DFT results

## TiTa2C3 (space group Immm), (001) surface, 4.7-Å-thick slab
PBE results
D(E) averaged from about 0.2 eV below to about 0.2 eV above E_F: 0.698 states/eV per atom

## W2Ti (space group Fmmm)
LDA results
D(E) averaged from about 0.2 eV below to about 0.2 eV above E_F: 0.989 states/eV per atom
Fermi-surface average of v_F: 4.648 10⁵ m/s

## WTiC2 (space group R-3m), (11-20) surface, 7.6-Å-thick slab
revPBE results
D(E) averaged from about 0.2 eV below to about 0.2 eV above E_F: 0.496 states/eV per atom

## TaSnSe2S2 (space group Pm)
PBE+D3(BJ) results
D(E) averaged from about 0.2 eV below to about 0.2 eV above E_F: 0.390 states/eV per atom

## Al5Mo (space group P6322), (10-10) surface, 4.2-Å-thick slab
r2SCAN results
D(E) averaged from about 0.2 eV below to about 0.2 eV above E_F: 0.577 states/eV per atom

## Zr2SiGe (space group Pmn21), (100) surface, 5.7 Å film
PBEsol results
D(E) averaged from about 0.2 eV below to about 0.2 eV above E_F: 0.422 states/eV per atom

## ordered Hf0.5Ti0.5N (space group P4/nmm)
PBEsol results
D(E) averaged from about 0.2 eV below to about 0.2 eV above E_F: 0.387 states/eV per atom

## PdTiSi2 (space group Pmc21)
r2SCAN results
D(E) averaged from about 0.2 eV below to about 0.2 eV above E_F: 0.382 states/eV per atom